First-principles data

Q: What does PBEsol + Boltzmann transport with a constant relaxation time give for orthorhombic Cu$_7$Cd$_4$As [Pnnm] (r2SCAN structure, axes c < a < b) (remark: the same calculation in r2SCAN missed its lab check on Hall coefficients for a constant mean free path; a component's sign depends on the scattering that is assumed)?
A: The low-field Hall coefficient R$_0$ for H ∥ a at T = 295 K is 0.044 ×10⁻¹⁰ m³/C, the weak-field ordinary Hall coefficient at 295 K with the magnetic field along the b axis is 0.756 ×10⁻¹⁰ m³/C, the normal Hall coefficient at 295 K in a weak magnetic field parallel to c (negative for n-type conduction) is 0.509 ×10⁻¹⁰ m³/C and the ordinary Hall coefficient R$_0$ in the weak-field limit at 295 K, averaged over directions (negative for electron-like carriers) is 0.436 ×10⁻¹⁰ m³/C.

Q: What does LDA give for SrTiO$_3$ perovskite (1 Y replacing Ti, 1 H interstitial, 4-f.u. cell) (lowest arrangement found, stress-free, space group P1, pseudocubic axes a ≤ b ≤ c) (remark: not checked against measurements; the cell is polar, so this may be a frozen ferroelectric's response; omits the quantum motion that keeps real SrTiO3 non-polar; includes local shifts around the defects)?
A: The ionic contribution to the polarization based on formal charges is 15.0 μC cm⁻².

Task: estimate the HSE06 result for a vacancy of O in monoclinic HfO2 [P21/c] (charge -1, spin 1/2, on the O site with 4 Hf at a mean 2.20 Å, about C1 symmetry, nucleus: Hf with 6 O at 2.05 to 2.25 Å, 3.39 Å from the atom with the most spin) (remark: hardly checked against measurements for such a metal; the orbital term is left out, and may be large; the isotropic part lacks core polarization).
Answer: A$_{iso}$(¹⁷⁷Hf) 49.2 MHz and ¹⁷⁷Hf anisotropic hyperfine parameter b (A∥ = a + 2b) 4.45 MHz

Task: estimate the r2SCAN result for Pt at the Ga position in monoclinic InGaZnO$_4$ [P2/m] (Ga and Zn ordered in rows, charge +1) (remark: such values missed their lab check, which had only other elements).
Answer: initial-state Zn 2p core-level binding energy shift relative to the pristine crystal, averaged over 2 atoms at 3.2 Å from the defect center (lower value of 2 inequivalent site types at that distance) 0.47 eV, initial-state Zn 2p core-level binding energy shift relative to the pristine crystal, averaged over 2 atoms at 3.2 Å from the defect center (higher value of 2 inequivalent site types at that distance) 0.65 eV, initial-state Ga 2p core-level shift ΔE$_B$ with respect to the perfect crystal for the atom at 3.2 Å from the defect centre 0.67 eV, initial-state Ga 2p core-level shift ΔE$_B$ with respect to the perfect crystal for the atom at 3.4 Å from the defect centre 0.24 eV, initial-state Zn 2p core-level binding-energy shift relative to the perfect crystal, averaged over 2 atoms 3.5 Å from the defect center 0.65 eV and initial-state Ga 2p core-level shift ΔE$_B$ with respect to the perfect crystal for the atom at 3.5 Å from the defect centre 0.22 eV